At the HSE06 level, tetragonal Al₂NiPt (space group I-4m2) shows a mean density of states in a window of roughly ±0.2 eV centred on EF of 0.177 states/eV per atom and a mean Fermi speed of 10.05 10⁵ m/s.
At the rVV10 level, trigonal S₂Se₂Te₂Zr₃ (space group P3m1) shows a mean density of states in a window of roughly ±0.2 eV centred on EF of 0.253 states/eV per atom, a VRH shear modulus G of 19.62 GPa, an isotropic Young's modulus in the Voigt–Reuss–Hill (VRH) scheme of 49.14 GPa, a second-order elastic constant C11 of 91.32 GPa, a second-order elastic constant C12 of 21.36 GPa and a second-order elastic constant C13 of 13.15 GPa.
According to optB88-vdW, orthorhombic MoPt₂ (space group Immm) has a mean density of states in a window of roughly ±0.2 eV centred on EF of 0.658 states/eV per atom and a mean Fermi speed of 5.023 10⁵ m/s.
At the HSE06 level, Hf2WB2 (space group P4/mbm) shows a mean density of states in a window of roughly ±0.2 eV centred on EF of 0.352 states/eV per atom.
According to HSE12+SOC, tetragonal CuHfZr (space group P4/mmm) (lattice fixed to that of HfTiCu) has a mean density of states in a window of roughly ±0.2 eV centred on EF of 0.335 states/eV per atom.
According to LDA, orthorhombic Ag₃AuLa₂ (space group Pmm2) (pressurized to 4 GPa) has a mean density of states in a window of roughly ±0.2 eV centred on EF of 0.856 states/eV per atom.
According to r2SCAN, tetragonal AlCdIr₂ (space group P4/mmm) (lattice fixed to that of Ir₂ZnAl) has a mean density of states in a window of roughly ±0.2 eV centred on EF of 0.248 states/eV per atom.
At the PBEsol level, monoclinic As₂Mo (space group C2/m) (uniaxially strained by +4.5% along [001]) shows a mean density of states in a window of roughly ±0.2 eV centred on EF of 0.297 states/eV per atom, a ΔE vs. the undeformed cell of 22.18 meV atom⁻¹ and a σ (uniaxial, tension positive) of 9.708 GPa.
According to PBEsol, Ta2Os (space group P-3m1) has a mean density of states in a window of roughly ±0.2 eV centred on EF of 0.397 states/eV per atom, a VRH shear modulus G of 128.4 GPa, an isotropic Young's modulus in the Voigt–Reuss–Hill (VRH) scheme of 334.0 GPa, a second-order elastic constant C11 of 445.0 GPa, a second-order elastic constant C12 of 190.0 GPa and a second-order elastic constant C13 of 203.2 GPa.
At the HSEsol level, rhombohedral CoHf₂V₃ (space group R-3m) (uniaxially strained by +1% along [11-20]) shows a mean density of states in a window of roughly ±0.2 eV centred on EF of 0.305 states/eV per atom, a ΔE vs. the undeformed cell of 0.716 meV atom⁻¹ and a σ (uniaxial, tension positive) of 1.710 GPa.
According to BLYP, hexagonal ZrO (space group P-62m) has a mean density of states in a window of roughly ±0.2 eV centred on EF of 0.064 states/eV per atom.
At the HSE03 level, trigonal NTi₂ (space group P-3m1) (under +1.2% shear between [11-20] and [1-100]) shows a mean density of states in a window of roughly ±0.2 eV centred on EF of 0.775 states/eV per atom, a mean Fermi speed of 2.775 10⁵ m/s, a ΔE vs. the undeformed cell of 0.960 meV atom⁻¹ and a shearing stress of 2.065 GPa.
According to r2SCAN, NbWSi2C4 (space group P3m1) has a mean density of states in a window of roughly ±0.2 eV centred on EF of 0.325 states/eV per atom.
According to vdW-DF-cx, TiNi (space group Pnma) (on the lattice of TiIr) (remark: doubtful: the average over energy may be far from the value at the Fermi level itself, and can even change the other way) has a mean density of states in a window of roughly ±0.2 eV centred on EF of 1.059 states/eV per atom.
At the r2SCAN+SOC level, orthorhombic GaLi₂ (space group Cmcm) (uniaxially strained by +2% along [010]) shows a mean density of states in a window of roughly ±0.2 eV centred on EF of 0.219 states/eV per atom, a ΔE vs. the undeformed cell of 0.982 meV atom⁻¹ and a σ (uniaxial, tension positive) of 0.930 GPa.
At the r2SCAN level, CeCoGe3 (space group I4mm) (+0.5% uniaxial strain along [100]) shows a mean density of states in a window of roughly ±0.2 eV centred on EF of 0.975 states/eV per atom, a ΔE vs. the undeformed cell of 0.222 meV atom⁻¹ and a σ (uniaxial, tension positive) of 0.783 GPa.
At the PBEsol level, LuY4 (space group I4/m) shows a mean density of states in a window of roughly ±0.2 eV centred on EF of 1.447 states/eV per atom, a VRH shear modulus G of 25.52 GPa, an isotropic Young's modulus in the Voigt–Reuss–Hill (VRH) scheme of 63.85 GPa, a second-order elastic constant C11 of 70.77 GPa, a second-order elastic constant C12 of 25.32 GPa and a second-order elastic constant C13 of 32.06 GPa.
According to r2SCAN, tetragonal ordered TaVGe₀.₅Si₀.₅ (space group P4mm) has a mean density of states in a window of roughly ±0.2 eV centred on EF of 0.514 states/eV per atom.
At the LDA level, orthorhombic CSi₅ (space group Imm2) (pressurized to 4.5 GPa) shows a mean density of states in a window of roughly ±0.2 eV centred on EF of 0.092 states/eV per atom.
According to HSE06, monoclinic Ag₃AuIn₂La₂Mg₂ (space group C2) (lattice fixed to that of Mg₂La₂Ag₃AuAl₂) has a mean density of states in a window of roughly ±0.2 eV centred on EF of 0.585 states/eV per atom.
According to AM05+U, Gd3ScO (space group Pm-3m) (remark: not the ground state) has a mean density of states in a window of roughly ±0.2 eV centred on EF of 0.942 states/eV per atom, a near-EF spin polarization of -15.28 %, a VRH shear modulus G of 39.47 GPa, an isotropic Young's modulus in the Voigt–Reuss–Hill (VRH) scheme of 99.14 GPa, a second-order elastic constant C11 of 102.8 GPa and a second-order elastic constant C12 of 50.12 GPa.
According to LDA, orthorhombic Al₂Cu₃Ni (space group Cmmm) has a mean density of states in a window of roughly ±0.2 eV centred on EF of 0.355 states/eV per atom.
At the mBEEF level, orthorhombic CHf₃O₂ (space group Immm) (+2% equibiaxial strain in (001), other strain components zero) shows a mean density of states in a window of roughly ±0.2 eV centred on EF of 0.308 states/eV per atom.
According to HSE06, TaSi2C3 (space group P3m1) has a mean density of states in a window of roughly ±0.2 eV centred on EF of 0.252 states/eV per atom.
According to HSE06, hexagonal Al₃Pd₂Y (space group P6/mmm) (lattice fixed to that of YCu₂Al₃) has a mean density of states in a window of roughly ±0.2 eV centred on EF of 0.351 states/eV per atom.
At the vdW-DF-cx level, hexagonal PtSiTi (space group P6₃mc) shows a mean density of states in a window of roughly ±0.2 eV centred on EF of 0.337 states/eV per atom.
According to AM05, tetragonal AuBaIn₃ (space group I4mm) has a mean density of states in a window of roughly ±0.2 eV centred on EF of 0.386 states/eV per atom.
At the LDA level, tetragonal Co₂GaSc₃ (space group P4/mmm) shows a mean density of states in a window of roughly ±0.2 eV centred on EF of 0.657 states/eV per atom and a highest spin moment of any atom of 0.000 μ_B.
According to optB88-vdW, tetragonal Ag₂Hf (space group P4/nmm) (remark: doubtful) has a mean density of states in a window of roughly ±0.2 eV centred on EF of 0.273 states/eV per atom.
According to r2SCAN, tetragonal CInTi₂Y (space group P4/mmm) (lattice fixed to that of ScTi₂InC) has a mean density of states in a window of roughly ±0.2 eV centred on EF of 0.618 states/eV per atom, an intraband plasma frequency ωp (isotropic average) of 3.372 eV, an ωp (basal plane) of 3.336 eV, a c-axis unscreened plasma energy of 3.444 eV, a product of resistivity and electron mean free path, averaged over directions of 15.09 10⁻¹⁶ Ω m² and an in-plane ρλ product of 14.82 10⁻¹⁶ Ω m².
According to PBEsol+SOC, Heusler ScPd2Sn (space group Fm-3m) (+3% uniaxial strain along [001]) has a mean density of states in a window of roughly ±0.2 eV centred on EF of 0.495 states/eV per atom and a mean Fermi speed of 4.730 10⁵ m/s.
At the r2SCAN level, Hf2Ti2CN3 (space group Pmmm) shows a mean density of states in a window of roughly ±0.2 eV centred on EF of 0.334 states/eV per atom, a VRH shear modulus G of 190.5 GPa, an isotropic Young's modulus in the Voigt–Reuss–Hill (VRH) scheme of 465.3 GPa, a Poisson's ratio (Hill) of 0.221, a polycrystalline longitudinal elastic wave velocity vl of 7.395 km s⁻¹ and a polycrystalline transverse sound velocity of 4.425 km s⁻¹.